Ca3Mg2In2, (001) film, about 10 Å thick (on the ordered crystal's own axes), with Sr for the outermost Ca by HSEsol => computed band gap 0.00 eV
monoclinic TaMoSe<sub>4</sub> in Cm, monoclinic by HSE06+D3(BJ) => computed band gap 0.00 eV
tetragonal BaIrPtGa<sub>2</sub> in P4/nmm, tetragonal, (100) face, 6.6 Å thin film by optB88-vdW => computed band gap 0.00 eV
Sn2Te5 in C2/m, (010) surface, 10.7 Å film by HSE06 => computed band gap 0.86 eV
tetragonal Hf<sub>2</sub>ZrNi<sub>4</sub>As<sub>4</sub> in I-42m, tetragonal by HSE06 => computed band gap 0.76 eV
tetragonal cerium disulfide in P4/nmm, tetragonal, (100) face, 4.0 Å thin film by r²SCAN => computed band gap 1.35 eV
MgLaNO in Pca21 by HISS => computed band gap 2.97 eV
tetragonal MgIrZn<sub>2</sub> in I4/mmm, tetragonal, (100) face, 7.6 Å thin film by PBEsol => computed band gap 0.00 eV